First-principles data

| Formula | Space group | System | Method | Remark | Result |
|---|---|---|---|---|---|
| orthorhombic LaAl3 | Pmmn | - | DFT (LDA) | doubtful: it includes the strain energy of another functional's geometry | energy difference ΔE with respect to the P63/mmc phase 51.67 meV per atom |
| tetragonal WNi4 | I4/m | +2.4% uniaxial deformation along [110] | r²SCAN+SOC | - | electronic density of states near the Fermi level (within about 0.2 eV) 0.840 states/eV per atom |
| rhombohedral ZnHfO3 | R-3 | - | SevenNet-0 (machine-learned potential) | - | ΔEf -2.63 eV/atom |
| hexagonal Ti2Pd2InGa | P-6m2 | - | DFT-HSE06 | - | calculated bandgap energy 0.00 eV |
| orthorhombic IrCu2Al4 | Cmmm | - | DFT-r2SCAN | - | ΔEf -0.54 eV/atom |
| tetragonal Ga2AlP3 | I-4m2 | - | WC | - | calculated bandgap energy 1.51 eV |
| rhombohedral Mo2Cr3Fe | R-3m | external pressure of 8 GPa | DFT-HSE06 | - | lowest optical phonon frequency at Γ (imaginary shown as negative) 120.7 cm-1 |
| tetragonal In2GaP2As | I-4m2 | -1.5% equibiaxial strain in (001) | DFT-PBEsol | without LO-TO splitting | highest-frequency Γ mode without LO–TO splitting 336 cm-1 |
| BSe | R-3m | at 1 GPa | r²SCAN+D3(BJ) | - | ΔV/V -2.680 % |
| trigonal Na2ThBr6 | P-31m | - | BEEF-vdW | - | V/N 36.4 Å³/atom |
| tetragonal Mg5S4Te | I-4 | - | SevenNet-l3i5 (machine-learned potential) | - | ΔEf -1.29 eV/atom |
| orthorhombic B3P2Sb | Imm2 | +2.4% uniaxial deformation along [100] | DFT-PBEsol | - | largest B–ligand distance in the first coordination shell 2.210 Å; ⟨ε⊥⟩ -0.314 % |
| cubic KNaSrSn | F-43m | - | PET-OMat-S (machine-learned potential) | - | V/N 34.2 Å³/atom |
| MgCoGe | P4/nmm | - | DFT-PBEsol | - | V/N 15.1 Å³/atom |
| CdZnSe2 | I-42d | - | DFT-PBEsol | - | unit-cell edge length a 5.876 Å; c-axis lattice parameter 11.61 Å; density 5.566 g cm⁻³; average distance from each atom to its closest neighbor 2.491 Å |
| hexagonal GaN | - | +1.5% shear deformation between [0001] and [1-100] | GFN1-xTB (tight binding) | - | elastic strain energy 0.386 meV per atom; σ_shear 0.632 GPa |
| cubic PtAuAl2 | Fm-3m | - | DFT-r2SCAN | - | calculated bandgap energy 0.00 eV |
| orthorhombic Hf2NiSi2 | Immm | - | DFT-HSE06 | - | calculated bandgap energy 0.00 eV |
| Sr2CuPbTe4 | P2/m | - | DFT-r2SCAN | - | density 5.859 g cm⁻³; average distance from each atom to its closest neighbor 3.039 Å; unit-cell edge length a 8.177 Å; b lattice parameter 4.356 Å; c-axis lattice parameter 8.208 Å; lattice angle β of the conventional cell 112.0 ° |
| CrC | Fm-3m | - | MACE-MPA-0 (machine-learned potential) | - | V/N 8.1 Å³/atom |
| orthorhombic MgZn2S2Te | Imm2 | - | r²SCAN+SOC | doubtful: it includes the strain energy of another functional's geometry | ΔEf -0.97 eV/atom |
| rhombohedral SrRuHgH6 | R3m | - | DFT-HSE06 | without LO-TO splitting | highest-frequency Γ mode without LO–TO splitting 1891 cm-1 |
| Cu2InGaS4 | I-42m | - | PET-OMat-S (machine-learned potential) | without LO-TO splitting | highest-frequency Γ mode without LO–TO splitting 339 cm-1 |
| orthorhombic TiMo5 | Cmmm | - | LDA (VWN) | - | electronic density of states near the Fermi level (within about 0.2 eV) 0.482 states/eV per atom |
| rhombohedral YInCO | R-3m | - | MACE-MPA-0 (machine-learned potential) | - | bulk modulus B 124 GPa |
| monoclinic MgSbSeSI | C2/m | - | vdW-DF | - | energy relative to the composition-weighted average of MgSbSe2I and MgSbS2I in their C2/m forms 1.252 meV per atom |
| trigonal Sr2TeBrCl | P3m1 | - | r²SCAN+rVV10 | - | V/N 33.4 Å³/atom |
| tetragonal InGa2AlAs4 | I-4 | - | DFT-PBEsol | without LO-TO splitting | highest-frequency Γ mode without LO–TO splitting 339 cm-1 |
| monoclinic AgGaSeTe | Cc | external pressure of 3 GPa | DFT-PBEsol | without LO-TO splitting | highest-frequency Γ mode without LO–TO splitting 248 cm-1 |
| 1T-ZrTe2 | - | - | rVV10 | - | electronic density of states near the Fermi level (within about 0.2 eV) 0.318 states/eV per atom; Fermi-surface average of vF 4.191 10⁵ m/s |
| monoclinic SnBr2 | C2/m | - | r²SCAN+rVV10 | without LO-TO splitting | highest-frequency Γ mode without LO–TO splitting 165 cm-1 |
| tetragonal Cs2RhClBr5 | I4mm | - | OFR2 | - | V/N 31.4 Å³/atom |